According to transition-state theory on rev-vdW-DF2, an isolated Zn adatom on monolayer-H-covered diamond(111), one H bonded to each top C atom (remark: the same calculation in r2SCAN+rVV10 missed its lab check on barriers; a barrier under about 0.01 eV isn't resolved; the prefactor is assumed, and may be tenfold off; only a scale, as the barrier is under 3 kT) has a rate per path of hopping in the easiest direction (25 °C) of 6e+12 s⁻¹, a rate per path of hopping in the easiest direction (100 °C) of 7.5e+12 s⁻¹, a rate per path of hopping in the easiest direction (250 °C) of 1.1e+13 s⁻¹ and a rate per path of hopping in the easiest direction (400 °C) of 1.4e+13 s⁻¹.
At the transition-state theory on r2SCAN+rVV10 level, an adsorbed W monomer on a pseudomorphic Pd double layer on Ru(0001) (remark: not checked against measurements; the added element's arrangement is assumed; the prefactor is assumed, and may be tenfold off; only a scale, as the barrier is under 3 kT) shows a rate per path of hopping in the easiest direction (250 °C) of 5.6e+11 s⁻¹ and a rate per path of hopping in the easiest direction (400 °C) of 1.4e+12 s⁻¹.
According to transition-state theory on HSE06//r2SCAN+rVV10 with r2SCAN+rVV10's prefactor, a single Ru adatom on bare rutile TiO2(110) (remark: the same calculation in r2SCAN+rVV10 missed its lab check on barriers; the adatom is metastable, as it's lower once it enters or rearranges the surface; assumes that the spin changes freely along the path; depends on the slab's thickness; only a scale, as the barrier is under 3 kT) has a rate per path of hopping in the easiest direction (400 °C) of 3.1e+11 s⁻¹.
According to transition-state theory on RPBE with r2SCAN+rVV10's prefactor, an adsorbed Co monomer on compressively strained Pt(111) (1.5%, biaxial) (remark: not checked against measurements) has a rate per path of hopping in the easiest direction (25 °C) of 2.8e+09 s⁻¹, a rate per path of hopping in the easiest direction (100 °C) of 1.1e+10 s⁻¹ and a rate per path of hopping in the easiest direction (250 °C) of 4.9e+10 s⁻¹.